DFT results

Q: What does r2SCAN+rVV10 give for orthorhombic antipolar ZrO2 (space group No. 61, Pbca) containing strontium on 3.12% of its cation sites and charge-balancing oxygen vacancies on 1.56% of its O sites (0% biaxial strain relative to the polar phase's (111) plane, lowest-energy orientation for this phase, one Zr31SrO63 SQS cell)?
A: The mean Bader charge of Sr is 1.60 e, the mean Bader charge of Zr is 2.69 e and the mean Bader charge of O is -1.35 e.

Q: What does r2SCAN+rVV10 give for orthorhombic antipolar HfO2 (space group No. 61, Pbca) containing strontium on 3.12% of its cation sites and charge-balancing oxygen vacancies on 1.56% of its O sites (+3% biaxial strain relative to the polar phase's (001) plane, lowest-energy orientation for this phase, one Hf31SrO63 SQS cell)?
A: The mean Bader charge of Sr is 1.61 e, the mean Bader charge of Hf is 2.73 e and the mean Bader charge of O is -1.37 e.